We ran LAK on CsIn2KO2 [#8] (remark: doubtful: it includes the strain energy of another functional's geometry) and found that its heat of formation is -1.34 eV atom⁻¹.